DFT results

Task: estimate the hybrid DFT (HSE06) result for the point defect V_Cu^{0} in Nb2CuSn (space group P4/mmm, no. 123) (32-atom host supercell, chemical potentials taken from the elemental phases) (remark: doubtful: it includes the strain energy of another functional's geometry).
Answer: formation energy 2.0 eV

Q: What does hybrid DFT (HSE06) give for V4Pd (010) (space group Fmmm, no. 69) (4.2 Å thick)?
A: The work function φ is 4.7 eV.

Q: What does DFT (PBEsol) give for the (010) surface of Pt2GeBi (space group Pbcm) (3.6 Å film)?
A: The density of states N(E) averaged over approximately E_F ± 0.2 eV is 0.698 states/eV per atom.

Q: What does hybrid DFT (HSE06) give for Fe3Ir (space group Pmmn, no. 59)?
A: The density of states N(E) averaged over approximately E_F ± 0.2 eV is 0.429 states/eV per atom, the spin polarisation near the Fermi level is -49.06 % and the max. atomic spin moment m_s is 3.118 μ_B.

Q: What does optB86b-vdW give for KLiZnTe2 (100) (space group C2/m, no. 12) (18.0 Å thick)?
A: The IP is 4.3 eV.

Task: estimate the HSE12+SOC result for Na2ThF6 (11-20) (space group P-31m, no. 162) (11.3 Å thick).
Answer: calculated smallest direct gap 8.748 eV

Q: What does r2SCAN+D3(BJ)+SOC give for NbRu3Ge2 (110) (space group P4/mmm, no. 123) (10.6 Å thick)?
A: The work function φ is 4.4 eV.

Q: What does DFT (PBEsol) give for VCu2 (space group P6/mmm)?
A: The density of states N(E) averaged over approximately E_F ± 0.2 eV is 0.401 states/eV per atom, the mean Fermi velocity ⟨v_F⟩ is 3.720 10⁵ m/s, the arithmetic mean of the Voigt and Reuss shear moduli is 89.83 GPa, the Hill Young's modulus E_H is 232.5 GPa, the elastic constant C11 is 352.5 GPa and the elastic constant C12 is 128.0 GPa.

Q: What does hybrid DFT (HSE06) give for LiCrGe2O6 (001) (space group C2/c, no. 15) (10.2 Å thick)?
A: The average nearest-neighbor distance is 1.759 Å, the vertical distance between the film's topmost and bottommost nuclei is 9.594 Å and the separation of the closest pair of atoms is 1.674 Å.

Q: What does HSEsol+SOC give for a neutral S vacancy (site 7 of 8) in NbWS4 (space group R3m) (36-atom cell)?
A: The density of states N(E) averaged over approximately E_F ± 0.4 eV is 0.320 states/eV per atom.

Q: What does PBEsol+SOC give for Ta substituting for Mg (3-fold site) in Mg3BN3 (space group P63/mmc) (1 in 24) (remark: doubtful: the moment doesn't fit the electron count, so bands are partly filled on this k-mesh)?
A: The total spin moment per cell is 1.967 μ_B, the max. atomic spin moment m_s is 0.867 μ_B and the max. abs. orbital moment on a single atom is 0.068 μ_B.

Q: What does hybrid DFT (HSE06) give for a (110) film of Ta2NbRu2Cu (about 8 Å thick)?
A: The density of states N(E) averaged over approximately E_F ± 0.2 eV is 0.469 states/eV per atom.